{"formula": "post-reactive complex for Ir(CH3)F5 + Al(CH3)3 → Ir(CH3)2F4 + Al(CH3)2F (ligand exchange, gas phase)", "case": "on the quartet potential energy surface", "xc": "r²SCAN-D4//ωB97X-D3(BJ)", "remark": "not checked against measurements; strong spin-orbit coupling is left out", "enthalpy at 298 K relative to the separated reactants [kJ/mol]": -410.2}
{"formula": "the reactant complex of the gas-phase insertion TiBr4 + SiHCl → Ti(SiHBrCl)Br3", "case": "singlet", "xc": "r²SCAN-D4//ωB97X-D3(BJ)", "remark": "not checked against measurements", "enthalpy at 298 K relative to the separated reactants [kJ/mol]": -72.3}
{"formula": "the reactant complex of the gas-phase ligand exchange RhCl3 + SiH(CH3)3 → RhHCl2 + SiCl(CH3)3", "case": "singlet", "xc": "PW6B95-D3(BJ)//ωB97X-D3(BJ)", "remark": "not checked against measurements; a ground state's spin is unsure", "enthalpy at 298 K relative to the separated reactants [kJ/mol]": -130.8}
{"formula": "pre-reactive complex for the protonolysis reaction Ta(OH)Cl4 + H2O → Ta(OH)2Cl3 + HCl in the gas phase", "case": "spin multiplicity 1", "xc": "PBE0-D3(BJ)//ωB97X-D3(BJ)", "remark": "not checked against measurements", "enthalpy at 298 K relative to the separated reactants [kJ/mol]": -70.2}
{"formula": "pre-reactive complex for the protonolysis reaction TaH3F2 + H2 → TaH4F + HF in the gas phase", "case": "spin multiplicity 1", "xc": "ωB97M-V//ωB97X-D3(BJ)", "remark": "not checked against measurements", "enthalpy at 298 K relative to the separated reactants [kJ/mol]": -3.5}
{"formula": "the product complex of the gas-phase ligand exchange GaH2(CH3) + AlH3 → GaH3 + AlH2(CH3)", "case": "singlet", "xc": "r²SCAN-D4//ωB97X-D3(BJ)", "remark": "not checked against measurements", "enthalpy at 298 K relative to the separated reactants [kJ/mol]": -154.6}
{"formula": "prereaction complex for the insertion W(CH3)6(g) + SiH2(g) → W(SiH2CH3)(CH3)5(g)", "case": "spin multiplicity 1", "xc": "PW6B95-D3(BJ)//ωB97X-D3(BJ)", "remark": "not checked against measurements", "enthalpy at 298 K relative to the separated reactants [kJ/mol]": -41.1}
{"formula": "the reactant complex of the gas-phase insertion AlH(CH3)2 + GeH2 → AlH(GeH2CH3)(CH3)", "case": "singlet", "xc": "PBE0-D3(BJ)//ωB97X-D3(BJ)", "remark": "not checked against measurements", "enthalpy at 298 K relative to the separated reactants [kJ/mol]": -180.1}
{"formula": "post-reactive complex for WCl5 + Al(C2H5)3 → W(C2H5)Cl4 + Al(C2H5)2Cl (ligand exchange, gas phase)", "case": "multiplicity: doublet", "xc": "PBE0-D3(BJ)//ωB97X-D3(BJ)", "remark": "not checked against measurements; strong spin-orbit coupling is left out", "enthalpy at 298 K relative to the separated reactants [kJ/mol]": -172.3}
{"formula": "pre-reaction complex of the gas-phase ligand exchange Mo(CH3)F5 + Al(CH3)3 → Mo(CH3)2F4 + Al(CH3)2F", "case": "spin multiplicity 1", "xc": "r²SCAN-D4//ωB97X-D3(BJ)", "remark": "not checked against measurements", "enthalpy at 298 K relative to the separated reactants [kJ/mol]": -46.5}
{"formula": "the product complex of the gas-phase protolysis Ru(Me-amd)2(CO)2 + (CH3)2NNH2 → Ru(CH3N(CH3)NH)(Me-amd)(CO)2 + HMe-amd", "case": "singlet; HMe-amd: N,N'-dimethylacetamidine, Me-amd: N,N'-dimethylacetamidinate", "xc": "PW6B95-D3(BJ)//ωB97X-D3(BJ)", "remark": "not checked against measurements", "enthalpy at 298 K relative to the separated reactants [kJ/mol]": -21.4}
{"formula": "pre-reaction complex of the gas-phase ligand exchange ReCl5 + BH3 → ReHCl4 + BH2Cl", "case": "spin triplet", "xc": "PBE0-D3(BJ)//ωB97X-D3(BJ)", "remark": "not checked against measurements; strong spin-orbit coupling is left out", "enthalpy at 298 K relative to the separated reactants [kJ/mol]": -31.9}